wurtzite BeTe (#186) by r2SCAN → bulk over shear modulus 1.39, longitudinal sound speed 4.80 km/s, transverse sound speed 2.91 km/s, mean sound speed 3.22 km/s, Debye temperature 339 K, minimum lattice thermal conductivity 0.74 W/(m K)
Al₂ZnIr₂NiTi₃ (#38) by r2SCAN (remark: metallic, and in good metals electrons carry most of the heat) → bulk over shear modulus 2.23, longitudinal sound speed 5.69 km/s, transverse sound speed 3.01 km/s, mean sound speed 3.37 km/s, Debye temperature 410 K, minimum lattice thermal conductivity 1.1 W/(m K)
CrIn₃F₆ (#148) by r2SCAN+U → bulk over shear modulus 2.84, longitudinal sound speed 2.68 km/s, transverse sound speed 1.31 km/s, mean sound speed 1.47 km/s, Debye temperature 172 K, minimum lattice thermal conductivity 0.46 W/(m K)
CaZnC₂O₆ (#148) by r2SCAN → bulk over shear modulus 2.52, longitudinal sound speed 6.79 km/s, transverse sound speed 3.46 km/s, mean sound speed 3.88 km/s, Debye temperature 524 K, minimum lattice thermal conductivity 1.6 W/(m K)
Nb₂SrKO₆F (#71) by r2SCAN → bulk over shear modulus 1.85, longitudinal sound speed 5.56 km/s, transverse sound speed 3.12 km/s, mean sound speed 3.47 km/s, Debye temperature 418 K, minimum lattice thermal conductivity 1.1 W/(m K)
Pt₃Sr₂Si₅ (#72) by r2SCAN (remark: metallic, and in good metals electrons carry most of the heat) → bulk over shear modulus 2.11, longitudinal sound speed 4.86 km/s, transverse sound speed 2.62 km/s, mean sound speed 2.92 km/s, Debye temperature 331 K, minimum lattice thermal conductivity 0.81 W/(m K)
Zr₆CO₂N₃ (#12) by r2SCAN (remark: metallic, and in good metals electrons carry most of the heat) → bulk over shear modulus 1.84, longitudinal sound speed 7.45 km/s, transverse sound speed 4.18 km/s, mean sound speed 4.65 km/s, Debye temperature 600 K, minimum lattice thermal conductivity 1.7 W/(m K)
Rb2KCrF6 (Fm-3m) by r2SCAN+U → bulk over shear modulus 2.25, longitudinal sound speed 4.33 km/s, transverse sound speed 2.29 km/s, mean sound speed 2.56 km/s, Debye temperature 296 K, minimum lattice thermal conductivity 0.75 W/(m K)
Cs2AgH3 (C2/c) by r2SCAN → bulk over shear modulus 2.23, longitudinal sound speed 2.10 km/s, transverse sound speed 1.11 km/s, mean sound speed 1.24 km/s, Debye temperature 125 K, minimum lattice thermal conductivity 0.27 W/(m K)
AlRu₃Si₂ (#123) by r2SCAN (remark: metallic, and in good metals electrons carry most of the heat) → bulk over shear modulus 2.18, longitudinal sound speed 7.02 km/s, transverse sound speed 3.75 km/s, mean sound speed 4.19 km/s, Debye temperature 536 K, minimum lattice thermal conductivity 1.5 W/(m K)
Ni₈SiAs₂ (#12) by r2SCAN (remark: metallic, and in good metals electrons carry most of the heat) → bulk over shear modulus 3.76, longitudinal sound speed 5.50 km/s, transverse sound speed 2.43 km/s, mean sound speed 2.75 km/s, Debye temperature 363 K, minimum lattice thermal conductivity 1.1 W/(m K)
Rh₂MgSe₄ (#227) by r2SCAN → bulk over shear modulus 2.80, longitudinal sound speed 4.64 km/s, transverse sound speed 2.28 km/s, mean sound speed 2.56 km/s, Debye temperature 275 K, minimum lattice thermal conductivity 0.66 W/(m K)